[r2SCAN] Ni2YAs2 (I4/mmm): colour CIELAB (L*) = 76, colour CIELAB (a*) = -2, colour CIELAB (b*) = 8, colour CIELAB (C*) = 8
[r2SCAN] Pt4ScSr2Si3 (P-4m2): colour CIELAB (L*) = 72, colour CIELAB (a*) = -1, colour CIELAB (b*) = 2, colour CIELAB (C*) = 2
[r2SCAN] Ca5Rh2Au (I4/mcm): colour CIELAB (L*) = 77, colour CIELAB (a*) = 2, colour CIELAB (b*) = 1, colour CIELAB (C*) = 2
[r2SCAN] Pt4TaCa2Ge3 (P-4m2): colour CIELAB (L*) = 73, colour CIELAB (a*) = 1, colour CIELAB (b*) = -3, colour CIELAB (C*) = 3
[r2SCAN] Sr5Ge7 (P-62m): colour CIELAB (L*) = 70, colour CIELAB (a*) = -3, colour CIELAB (b*) = -7, colour CIELAB (C*) = 8
[r2SCAN] Sr3Mg2In7 (R-3m): colour CIELAB (L*) = 84, colour CIELAB (a*) = 0.00, colour CIELAB (b*) = -3, colour CIELAB (C*) = 3
[r2SCAN] Ni4Y2GeAs3 (P-4m2): colour CIELAB (L*) = 75, colour CIELAB (a*) = 0.00, colour CIELAB (b*) = 2, colour CIELAB (C*) = 2
[r2SCAN] Mg2WIr5B2 (P4/mbm): colour CIELAB (L*) = 74, colour CIELAB (a*) = 2, colour CIELAB (b*) = -1, colour CIELAB (C*) = 2
[r2SCAN] AgCu3Sr2As4 (P-4m2): colour CIELAB (L*) = 63, colour CIELAB (a*) = -1, colour CIELAB (b*) = -5, colour CIELAB (C*) = 5
[r2SCAN+rVV10] NiSr4 (Cmce): colour CIELAB (L*) = 83, colour CIELAB (a*) = 0.00, colour CIELAB (b*) = 0.00, colour CIELAB (C*) = 0.00
[r2SCAN] Co2LaSi (Cmcm): colour CIELAB (L*) = 79, colour CIELAB (a*) = -2, colour CIELAB (b*) = 7, colour CIELAB (C*) = 7
[r2SCAN] ScTiIrGa (P4mm): colour CIELAB (L*) = 78, colour CIELAB (a*) = -1, colour CIELAB (b*) = 4, colour CIELAB (C*) = 4
[r2SCAN] In2MgSr3 (Cmmm): colour CIELAB (L*) = 82, colour CIELAB (a*) = -1, colour CIELAB (b*) = 0.00, colour CIELAB (C*) = 1
[r2SCAN] Y2PdGe (Amm2): colour CIELAB (L*) = 75, colour CIELAB (a*) = -2, colour CIELAB (b*) = 2, colour CIELAB (C*) = 3
[r2SCAN] Ru4HfSc3 (R-3m): colour CIELAB (L*) = 72, colour CIELAB (a*) = -7, colour CIELAB (b*) = 3, colour CIELAB (C*) = 7
[r2SCAN] Ga3CuLa2 (Pmm2): colour CIELAB (L*) = 71, colour CIELAB (a*) = -1, colour CIELAB (b*) = -2, colour CIELAB (C*) = 2